Compound	System	Theory	Si-As Wiberg bond order (bond to the leaving group)	Intrinsic atomic orbital charge on the central Si [e]	Intrinsic atomic orbital charge on the leaving As [e]	Si-O Wiberg bond order (forming bond)
first transition state in the aqueous cleavage of the Si-As bond of SiH2(OH)-AsH2 (a cluster model of arsenic-doped silicon) by OH⁻ with N(CH3)4⁺	3 further explicit waters, etchant at 1 mol/L, its parts already together, associative path; at this point: Si-O forms and H transfer	ωB97M-V/SMD//B3LYP-D4	0.89	0.99	-0.16	0.26